First-principles data

crystal, space group, case, method, remark, ΔE_sub [eV]
monoclinic CdHg2STe2, "Cm, #8", "Mg replacing Cd (Mg_Cd), on 1 of 6 sublattice sites", r2SCAN, -, -1.3
rocksalt HfN, "Fm-3m, #225", "Ag replacing Hf (Ag_Hf), on 1 of 27 sublattice sites", r2SCAN, doubtful, 4.4
rhombohedral V3Mn4Si, "R-3m, #166", "Sn replacing Si (Sn_Si), on 1 of 4 sublattice sites", SevenNet-l3i5 (machine-learned potential), -, 2.1
monoclinic Pt7NiSi8, "Pm, #6", "Au replacing Pt (Au_Pt) (site 7 of 7), on 1 of 14 sublattice sites", vdW-DF-C09, doubtful: it includes the strain energy of another functional's geometry, 1.8